DFT results

Within r2SCAN, Ni2CuSn [P4/mmm, no. 123] is found to have a heat of formation of -0.1 eV per atom.

Within AM05, Ag3PSe4 [Pmn2_1, no. 31] is found to have a heat of formation of 0.0 eV per atom.

TaNbAsN [Cm, no. 8] was studied in r2SCAN, where its heat of formation equals -0.8 eV per atom.

Measurements on CaTeO3 (phase not stated) find a formation enthalpy of -1123 kJ/mol. CaTeO3 [P2_1/c, no. 14] was studied in r2SCAN (remark: doubtful: it includes the strain energy of another functional's geometry), where its heat of formation equals -2.1 eV per atom.

Within mBEEF, Sr12Ag2MgIn [Cmmm] (remark: doubtful: it includes the strain energy of another functional's geometry) is found to have a heat of formation of -0.1 eV per atom.

LiMnSbO [Pmma, no. 51] was studied in BEEF-vdW, where its heat of formation equals -1.1 eV per atom.

Within r2SCAN, Ga5NPAs3 [P1] (P1 order with 45% unlike pairs) is found to have a heat of formation of -0.4 eV per atom.

PbTa2O6 [P4/mmm] was studied in optB88-vdW, where its heat of formation equals -2.9 eV per atom.

LiIr2AgO6 [R3] was studied in PBEsol, where its heat of formation equals -0.8 eV per atom.

Within PBEsol, Zr2Hf2C3N [R-3m, no. 166] is found to have a heat of formation of -1.3 eV per atom.

Within r2SCAN, InB7P6As2 [P3m1] is found to have a heat of formation of -0.3 eV per atom.

Ti2SSe3 [P2/m] was studied in rVV10, where its heat of formation equals -1.0 eV per atom.

In the lab, Mo3Ge (Pm-3n) shows a formation enthalpy of -21 kJ/mol. A15 Mo3Ge was studied in vdW-DF, where its heat of formation equals 0.0 eV per atom.

InPF6 [R-3] was studied in mBEEF, where its heat of formation equals -2.6 eV per atom.

Within SevenNet-l3i5 (machine-learned potential), TiPdAu [I4mm, no. 107] is found to have a heat of formation of -0.6 eV per atom.

Within r2SCAN, Rb2PbSb2 [Ibam, no. 72] is found to have a heat of formation of -0.4 eV per atom.

Within r2SCAN, H-phase Ti2AlC is found to have a heat of formation of -0.8 eV per atom.

Within HSE06, SnGe4S2Te3 [I4mm, no. 107] (remark: doubtful: it includes the strain energy of another functional's geometry) is found to have a heat of formation of 0.0 eV per atom.

Within vdW-DF3-opt1, Hf2ZrSe3Te3 [P3m1, no. 156] is found to have a heat of formation of -1.1 eV per atom.

Within PBEsol, LaZnSi2 [P2_1/m, no. 11] is found to have a heat of formation of -0.5 eV per atom.

Within LDA, Ba3GaO [Pm-3m, no. 221] is found to have a heat of formation of -1.3 eV per atom.

Within LDA, Sc2O2Se [Immm, no. 71] (remark: doubtful: it includes the strain energy of another functional's geometry) is found to have a heat of formation of -3.2 eV per atom.

Within HSE06, Ni3InSn3 [Cm] (remark: doubtful: it includes the strain energy of another functional's geometry) is found to have a heat of formation of -0.2 eV per atom.

Within r2SCAN+D3(BJ), AlGa3S4Br4 [Cm, no. 8] is found to have a heat of formation of -1.1 eV per atom.